Simulation summary

## zinc-blende silicon carbide, Ca_C center, charge +3, 1 unpaired electron, Ca relaxed off the site, no free-carrier scattering, 1e20 defects/cm³
r2SCAN + T-matrix and Boltzmann transport results
remark: this method missed its lab check on dopants that give free carriers; leaves out scattering by the defect's spin or reorientation
mean phonon-defect scattering rate at 2 THz (mass perturbation only): 0.069 ns⁻¹
mean phonon-defect scattering rate at 3 THz (mass perturbation only): 0.40 ns⁻¹
mean phonon-defect scattering rate at 4 THz (mass perturbation only): 1.5 ns⁻¹
mean phonon-defect scattering rate at 6 THz (mass perturbation only): 14 ns⁻¹
mean phonon-defect scattering rate at 8 THz (mass perturbation only): 66 ns⁻¹
mean phonon-defect scattering rate at 12 THz (mass perturbation only): 28 ns⁻¹

## magnesium oxide, Ti_Mg center, charge +2, no free-carrier scattering, 1e20 defects/cm³
r2SCAN + T-matrix and Boltzmann transport results
remark: this method missed its lab check on dopants that give free carriers
mean phonon-defect scattering rate at 2 THz (mass perturbation only): 0.095 ns⁻¹
mean phonon-defect scattering rate at 3 THz (mass perturbation only): 0.61 ns⁻¹
mean phonon-defect scattering rate at 4 THz (mass perturbation only): 2.8 ns⁻¹
mean phonon-defect scattering rate at 6 THz (mass perturbation only): 52 ns⁻¹
mean phonon-defect scattering rate at 8 THz (mass perturbation only): 49 ns⁻¹
mean phonon-defect scattering rate at 12 THz (mass perturbation only): 15 ns⁻¹

## indium arsenide, H_As center, charge +2, H relaxed off the site, like an interstitial beside a vacancy, no free-carrier scattering, 1e20 defects/cm³
HSE06 (partly with r2SCAN force constants) + T-matrix and Boltzmann transport results
remark: the same calculation in r2SCAN missed its lab check on dopants that give free carriers
mean phonon-defect scattering rate at 0.5 THz (mass perturbation only): 0.022 ns⁻¹
mean phonon-defect scattering rate at 1 THz (mass perturbation only): 0.41 ns⁻¹
mean phonon-defect scattering rate at 1.5 THz (mass perturbation only): 3.8 ns⁻¹
mean phonon-defect scattering rate at 2 THz (mass perturbation only): 14 ns⁻¹

## silicon, Zn_Si center, charge -2, no free-carrier scattering, 1e20 defects/cm³
r2SCAN + T-matrix and Boltzmann transport results
remark: this method missed its lab check on dopants that give free carriers
mean phonon-defect scattering rate at 1 THz (mass perturbation only): 0.050 ns⁻¹
mean phonon-defect scattering rate at 1.5 THz (mass perturbation only): 0.29 ns⁻¹
mean phonon-defect scattering rate at 2 THz (mass perturbation only): 1.2 ns⁻¹
mean phonon-defect scattering rate at 3 THz (mass perturbation only): 20 ns⁻¹
mean phonon-defect scattering rate at 4 THz (mass perturbation only): 67 ns⁻¹
mean phonon-defect scattering rate at 6 THz (mass perturbation only): 33 ns⁻¹

## aluminum nitride, Cl_N center, charge +2, no free-carrier scattering, 1e20 defects/cm³
PBEsol (partly with r2SCAN force constants) + T-matrix and Boltzmann transport results
remark: the same calculation in r2SCAN missed its lab check on dopants that give free carriers
mean phonon-defect scattering rate at 2 THz (mass perturbation only): 0.088 ns⁻¹
mean phonon-defect scattering rate at 3 THz (mass perturbation only): 0.49 ns⁻¹
mean phonon-defect scattering rate at 4 THz (mass perturbation only): 1.8 ns⁻¹
mean phonon-defect scattering rate at 6 THz (mass perturbation only): 18 ns⁻¹
mean phonon-defect scattering rate at 8 THz (mass perturbation only): 24 ns⁻¹
mean phonon-defect scattering rate at 12 THz (mass perturbation only): 21 ns⁻¹

## zinc-blende InP (space group F-43m), Ta on In's site, charge +2, no free-carrier scattering, 1e20 defects/cm³
PBEsol (partly with r2SCAN force constants) + T-matrix and Boltzmann transport results
remark: the same calculation in r2SCAN missed its lab check on dopants that give free carriers; from a small supercell, whose images affect the defect strongly
mean phonon-defect scattering rate at 0.5 THz (mass perturbation only): 0.022 ns⁻¹
mean phonon-defect scattering rate at 1 THz (mass perturbation only): 0.73 ns⁻¹
mean phonon-defect scattering rate at 1.5 THz (mass perturbation only): 19 ns⁻¹
mean phonon-defect scattering rate at 2 THz (mass perturbation only): 13 ns⁻¹
mean phonon-defect scattering rate at 3 THz (mass perturbation only): 1.6 ns⁻¹

## beta-silicon nitride, Li_Si center, charge -3, no free-carrier scattering, 1e20 defects/cm³
r2SCAN + T-matrix and Boltzmann transport results
remark: this method missed its lab check on dopants that give free carriers; this method makes the pure crystal's conductivity far too high
mean phonon-defect scattering rate at 2 THz (mass perturbation only): 0.069 ns⁻¹
mean phonon-defect scattering rate at 3 THz (mass perturbation only): 0.44 ns⁻¹
mean phonon-defect scattering rate at 4 THz (mass perturbation only): 1.0 ns⁻¹
mean phonon-defect scattering rate at 6 THz (mass perturbation only): 5.2 ns⁻¹
mean phonon-defect scattering rate at 8 THz (mass perturbation only): 16 ns⁻¹
mean phonon-defect scattering rate at 12 THz (mass perturbation only): 29 ns⁻¹

## indium gallium zinc oxide (space group R3m), As_Zn center, ordered model, charge +3, no free-carrier scattering, 1e20 defects/cm³
HSE06 (partly with r2SCAN force constants) + T-matrix and Boltzmann transport results
remark: the same calculation in r2SCAN missed its lab check on dopants that give free carriers; the real, disordered material conducts heat much less well
mean phonon-defect scattering rate at 0.5 THz (mass perturbation only): 0.00010 ns⁻¹
mean phonon-defect scattering rate at 1 THz (mass perturbation only): 0.0018 ns⁻¹
mean phonon-defect scattering rate at 1.5 THz (mass perturbation only): 0.010 ns⁻¹
mean phonon-defect scattering rate at 2 THz (mass perturbation only): 0.044 ns⁻¹
mean phonon-defect scattering rate at 3 THz (mass perturbation only): 0.63 ns⁻¹
mean phonon-defect scattering rate at 4 THz (mass perturbation only): 2.9 ns⁻¹